Calculated properties

At the B3LYP-D4/C-PCM level, the second intermediate in the aqueous oxidation of the Ge-Si bond of Ge(OH)3-SiH3 (a cluster model of SiGe) by H2O2 (3 further explicit waters, etchant at 1 mol/L, multistep oxidation; at this point: with the bond broken and nothing in its place) shows a Ge-Si distance (bond to the leaving group) of 5.888 Å. At the B3LYP-D4/C-PCM level, the first transition state in the aqueous oxidation of the Ge-Si bond of Ge(SiH3)(OH)2-SiH3 (a cluster model of SiGe) by HO2⁻ (1 further explicit water, etchant at 1 mol/L, multistep oxidation; at this point: Si-O forms) shows a Ge-Si distance (bond to the leaving group) of 2.399 Å and a magnitude of the imaginary frequency of 98 cm-1.